r2SCAN meta-GGA run on CdTe finished: clamped-ion dielectric permittivity ε(∞) = 7.52, lowest optical phonon frequency at Γ = 137 cm-1, highest zone-centre vibrational frequency including the LO shift = 163 cm-1; vs observed: electronic permittivity = 7.3 (single crystal, 293 K, polished on cloth, infrared reflectivity)
HSE06 hybrid DFT run on GaSr3N3 in P6_3/m finished: calculated energy gap = 1.42 eV
r²SCAN+D4 run on BiLiSeBr2 in Cmc2_1 finished: atomic volume = 26.0 Å^3/atom
rev-vdW-DF2 run on LiBiO3 in R3c finished: formation enthalpy = -1.33 eV atom⁻¹
r²SCAN+D4 run on GaOCl in Pca2_1 finished: net magnetic moment μ = 0.00 Bohr magnetons per atom
r²SCAN+rVV10 run on LiNaTe in P4/nmm finished: shear modulus = 16.5 GPa, elastic modulus (E) = 40.8 GPa
the Wannier-Mott model (on r²SCAN's masses and permittivity) run on Ga5P3Se2S in Pmm2 finished: exciton Bohr radius (Wannier-Mott model) = 28.9 Å, Wannier-Mott exciton binding energy = 0.032 eV
r2SCAN meta-GGA run on RhBe3 in P-3m1 finished: atomic volume = 9.4 Å^3/atom
r²SCAN+D4 run on CuAuH2S2 in P2/c finished: atomic volume = 16.5 Å^3/atom
r²SCAN+rVV10 run on ZrNBr in I-4m2 finished: lowest optic-mode frequency ω_opt,min = 26 cm-1, highest zone-centre vibrational frequency including the LO shift = 678 cm-1
r²SCAN+rVV10 run on Fe2SeS2 in Imm2 finished: formation enthalpy = -0.41 eV atom⁻¹
r2SCAN meta-GGA run on Ni3Na2S4 in R-3m finished: atomic volume = 19.2 Å^3/atom